First-principles data

At the ωB97M-V//r2SCAN+rVV10 level, the reaction [C2H3O2]* + Ru(tmm)(CO)3 → [C2H3O2]Ru(tmm)(CO)2* + CO (Ru(tmm)(CO)3 = tricarbonyl(trimethylenemethane)ruthenium) at a full inhibitor layer of acetic acid (bound by AcOH + NH2* → C2H3O2* + NH3; 4.3 per nm²) on amorphous Si3N4 with 4.3 NH2 and 4.3 NH per nm² (1.16 nm² cell) (remark: not checked against measurements; its edge-sharing tetrahedra may be unusually reactive; one patch of a glass that a learned potential made; the slab has a lower form) shows an E(adsorbed products) − E(separated reactants) of 0.60 eV and an energy of the separated products relative to the separated reactants of 0.73 eV. According to RPBE//r2SCAN+rVV10, the reaction O-H* + TiCl4 → O-TiCl3* + HCl (first ligand exchange) on hydroxylated TiO₂ (anatase) (001), 4.7 terminal OH/nm^2 (1.28 nm² cell) (remark: not checked against measurements) has an energy change from the separated reactants to the separated products, at the energetically preferred site found of 0.75 eV. At the RPBE//r2SCAN+rVV10 level, the reaction O-H* + O-WCl4* → (O)2WCl3* + HCl (later ligand exchange; following O-H* + WCl5 → O-WCl4* + HCl; the grafted W is bonded to one O of the surface) on α-phase Al₂O₃(0001) surface after hydroxylation, with an areal density of bridging OH of 15.3 nm⁻² (1.37 nm² cell) (remark: not checked against measurements) shows a reaction energy with products at infinite separation of 0.43 eV, an energy change of reaction to the separated products at the most favorable site identified of 0.25 eV, a reaction energy to the adsorbed products, before desorption of 0.36 eV and an E_des (product) of 0.08 eV. According to optB88-vdW//rev-vdW-DF2, the reaction CCCHO* → CHCC* + O* on Mo(111) (remark: not checked against measurements) has an energy of reaction with all species adsorbed separately of -0.91 eV. At the rev-vdW-DF2//r2SCAN+rVV10 level, the reaction O-[C3H9Si]* + MoCl5 → O-MoCl4* + [C3H9Si]Cl at a full inhibitor layer of (dimethylamino)trimethylsilane (bound by SiMe3(NMe2) + H* → SiC3H9* + C2H7N; 2.8 per nm²), less one molecule per cell, on Cu₂O(100) surface bearing 5.6 bridging OH groups per nm², representing the native oxide of copper (1.43 nm² cell) (remark: not checked against measurements; other bonds change too) shows an E(adsorbed products) − E(separated reactants) of -1.06 eV and an energy of the separated products relative to the separated reactants of -0.64 eV. According to rev-vdW-DF2, the ALD surface step TiI* + H* → Ti* + HI* on the N/Ti-terminated TiN(100) slab (remark: this method puts whole depositions too far uphill) has an energy of reaction with all species adsorbed separately of 2.12 eV. At the r2SCAN+rVV10//rev-vdW-DF2 level, the reaction BCl2* → BCl* + Cl* on Ir(111) (remark: not checked against measurements) shows an energy of reaction with all species adsorbed separately of -0.86 eV. At the rev-vdW-DF2//r2SCAN+rVV10 level, the etch step *W + *Cl → WCl(g) (the W is an adatom, and takes Cl from the terrace) on W(110) with 0.9 Cl/nm² on the terrace (1.13 nm² cell) (remark: not checked against measurements; the open-shell product is less sure) shows a ΔE_rxn (to separated products) of 7.43 eV, a reaction energy of the product desorption step of 7.10 eV and an energy to desorb the gaseous product from its lowest-energy adsorbed form found of 7.35 eV. According to optB88-vdW//r2SCAN+rVV10, the reaction O-H* + MoCl5 → O-MoCl4* + HCl at a full inhibitor layer of acetic acid (bound by AcOH + OH* → C2H3O2* + H2O; 4.5 per nm²), less one molecule per cell, on hydroxylated monoclinic ZrO2(-111), with 4.5 bridging OH per nm² (1.33 nm² cell) (remark: not checked against measurements) has an E(adsorbed products) − E(separated reactants) of -1.43 eV and an energy of the separated products relative to the separated reactants of -1.13 eV. At the RPBE//rev-vdW-DF2 level, the reaction Al(Me-amd)I* → AlI* + Me-amd* on Al/Ni-terminated NiAl(110) (Me-amd: N,N'-dimethylacetamidinate) (remark: this method puts whole depositions too far uphill) shows an energy of reaction with all species adsorbed separately of 0.43 eV. At the HSE06-D3(BJ)//r2SCAN+rVV10 level, the reaction O-H* + MoF6 → O-MoF5* + HF on amorphous MoO3 with 4.1 OH per nm² (a model of molybdenum's native oxide) (1.46 nm² cell) (remark: not checked against measurements; one patch of a glass that a learned potential made) shows an energy of the separated products relative to the separated reactants of 0.02 eV. According to ωB97M-V//r2SCAN+rVV10, the reaction SiMe3(NMe2) → SiMe3* + NMe2* (SiMe3(NMe2) = (dimethylamino)trimethylsilane) on aminated m-HfO₂(001) (3.8 μ-NH₂ and 3.8 μ-OH per nm²) (1.06 nm² cell) (remark: not checked against measurements; the slab has a lower form) has an E(adsorbed products) − E(separated reactants) of -0.08 eV. At the rev-vdW-DF2 level, scission of surface-bound CHC into surface-bound CH and a carbon adatom on Ru(101̄5) (remark: not checked against measurements) shows an energy of reaction with all species adsorbed separately of 0.14 eV. According to r2SCAN+rVV10//rev-vdW-DF2, the MoSi₂(101̄1) surface reaction SiHI* → SiI* + H* (hexagonal crystal structure, Si-terminated slab) (remark: not checked against measurements; the surface itself rearranges) has an energy of reaction with all species adsorbed separately of -0.52 eV. At the RPBE//rev-vdW-DF2 level, the reaction Ti(N(CH3)2)3(Cp)* → Ti(cyclo[CCHCHCHCH])(N(CH3)2)3* + H* on Al-terminated Al3Ti(110) (remark: this method puts whole depositions too far uphill) shows an energy of reaction with all species adsorbed separately of 0.52 eV. According to rev-vdW-DF2, the elementary step CH₃N(C)CH₂CHNC* → CH₃N(C)CH₂CH* + CN* on CoAl(110) with mixed Al/Co termination (remark: not checked against measurements; the program warned about an electronic state) has an energy of reaction with all species adsorbed separately of -0.22 eV. According to HSE06-D3(BJ)//r2SCAN+rVV10, the etch step (*Si)SiCl3 + HCl(g) → *SiH + SiCl4(g) (HCl breaking the last Si-Si back bond; once the site has reacted with 2 Cl2; Ge in place of one of the site's Si neighbours) on dimer-reconstructed Si(100)-(2×1) surface with each dimer atom capped by one Cl (1.18 nm² cell) (remark: not checked against measurements; includes the strain of a crowded layer; other bonds change too) has a net reaction energy including product desorption, relative to the separated reactants of -2.64 eV, a reaction energy before product desorption, relative to the separated reactants of -3.05 eV and a reaction energy of the product desorption step of 0.41 eV. According to rev-vdW-DF2, the reaction TaCl5* + SiI3* → TaCl4* + SiClI3* on Si-terminated TaSi2(10-12) (remark: this method puts whole depositions too far uphill) has an energy of reaction with all species adsorbed separately of 0.99 eV. According to RPBE//rev-vdW-DF2, the splitting of CH₃C(CH)NCHC* into CH₃C(CH)N* and CHC* on the CoSi₂(111) surface with silicon as the outermost layer (remark: not checked against measurements) has an energy of reaction with all species adsorbed separately of 0.27 eV. According to optB88-vdW//rev-vdW-DF2, the loss of one O atom from adsorbed OC(O)C(O)O to the Cu(111) surface, leaving OC(O)CO* and O* (remark: not checked against measurements) has an energy of reaction with all species adsorbed separately of 0.93 eV. According to r2SCAN on r2SCAN+rVV10 geometries, the reaction Si-N + HCl → Si-Cl + H-N of one molecule with one Si-N bond in amorphous hydrogenated silicon carbonitride (a-SiCN:H) containing 39 at.% hydrogen (Si₃₆N₂₂C₂₈H₅₄ model) (at one 1.77 Å bond picked for a low transition state, with the attacked Si bonded to 1 H, 1 N and 2 C, and the leaving N to 1 H and 2 Si at angles of 114° and 121° to the bond) (remark: the same calculation in r2SCAN+rVV10 missed its lab check on reaction energies; the glass is a bond-switching model) has an energy change on reaction, starting from the free gas and the gas-free glass (negative when favoured) of -1.42 eV. According to RPBE//rev-vdW-DF2, dissociation of adsorbed SiHOC(CH₃)(CHC(CH₃)(O)) into acac* and SiH* on Ni(111) (acac: acetylacetonate) (remark: not checked against measurements) has an energy of reaction with all species adsorbed separately of 0.36 eV. At the RPBE//rev-vdW-DF2 level, the reaction SiHI2* → SiI2* + H* on Si-terminated ZrSi2(021) (axes c < a < b) (remark: not checked against measurements) shows an energy of reaction with all species adsorbed separately of -0.36 eV. At the rev-vdW-DF2//r2SCAN+rVV10 level, the reaction H* + H* → H2(g) (recombinative desorption) at the two atoms of one dimer (Si-H and Si-H) on hydrogen-terminated Si(001)-2×1 surface with one arsenic atom just beneath the reaction site (2.36 nm² cell) (remark: not checked against measurements; its electronic state is in doubt) shows a reaction energy with products at infinite separation of 1.16 eV, a reaction energy to the adsorbed products, before desorption of 1.12 eV and an E_des (product) of 0.04 eV. At the rev-vdW-DF2 level, H* + RuCl₄* → HCl* + RuCl₃* on Al-terminated RuAl(100) (remark: this method puts whole depositions too far uphill; a bond is so stretched that an adsorbate may be little more than its pieces) shows an energy of reaction with all species adsorbed separately of 1.61 eV. At the rev-vdW-DF2 level, the reaction HBr* → Br* + H* on Al-terminated γ-TiAl(110) (remark: not checked against measurements) shows an energy of reaction with all species adsorbed separately of -1.72 eV. According to optB88-vdW//rev-vdW-DF2, *HCO → *CO + *H on the Al/Rh-terminated RhAl(110) facet (remark: not checked against measurements) has an energy of reaction with all species adsorbed separately of -0.91 eV. According to rev-vdW-DF2, the splitting of CH₂NH* into CH₂* and NH* on the Mo₅Si₃(110) surface with silicon as the outermost layer (remark: not checked against measurements) has an energy of reaction with all species adsorbed separately of -0.43 eV. At the r2SCAN+rVV10 level, the reaction HfCp(OMe)3 → Hf(C5H5)(OMe)2* + OMe* (HfCp(OMe)3 = (cyclopentadienyl)trimethoxohafnium) on bare Co(0001) surface (0.84 nm² cell) (remark: not checked against measurements) shows a ΔE_rxn (separated reactants → adsorbed products, surface annealed) of -2.04 eV. According to r2SCAN+rVV10, the reaction O-H* + Ru(EtCp)2 → O-Ru(EtCp)* + EtCpH (Ru(EtCp)2 = bis(ethylcyclopentadienyl)ruthenium) at a full inhibitor layer of benzotriazole (bound by benzotriazole + OH* → C6H4N3* + H2O; 2.1 per nm²) on a-SiO₂ slab with 4.1 surface OH per nm² (1.45 nm² cell) (remark: not checked against measurements; one patch of a glass that a learned potential made; the slab has a lower form) has an E(adsorbed products) − E(separated reactants) of 0.63 eV. At the optB88-vdW//rev-vdW-DF2 level, the reaction SiH3N(CH3)2* → SiH2N(CH3)2* + H* on Ru/Si-terminated CsCl-type RuSi(110) (remark: not checked against measurements) shows an energy of reaction with all species adsorbed separately of -0.10 eV. According to optB88-vdW//rev-vdW-DF2, the reaction Rh(MeCp)(chd)* + O* → Rh(cyclo[CH2CHCHCHCHCH])(MeCp)* + OH* on Rh(111) (chd: 1,3-cyclohexadiene) (remark: this method puts whole depositions too far uphill) has an energy of reaction with all species adsorbed separately of -1.99 eV.